compound	space group	system	functional	remark	mean electron effective mass [electron masses]
monoclinic C₁₂H₈AgN₅O₃	C2, no. 5	at 4 GPa	r²SCAN+D3(BJ)	-	1.78
triclinic C₂₂H₁₂S₄	P1̄, no. 2	at 3 GPa	SCC-DFTB+LJ (tight binding)	doubtful	2.99
monoclinic H1 O1 Sc1 Se1	P2₁/m, no. 11	cell parameters taken from LuHOSe	DFT-r2SCAN	-	1.25
monoclinic N2 Sr3	C2/m, no. 12	uniaxially strained by +3% along [100], zero transverse strain	DFT-PBEsol	-	0.22
CaAl2Te4	P-42m	-	mBEEF	-	0.25
monoclinic Hf1 S3 Se3 Zr2	Cm, no. 8	-	HLE16	doubtful	0.79
PbAg2GeO4	I222	at 8 GPa	DFT-r2SCAN	-	0.71
monoclinic C₄H₂₁NO₆	P2₁/m, no. 11	at 1 GPa	r²SCAN+D4	-	0.87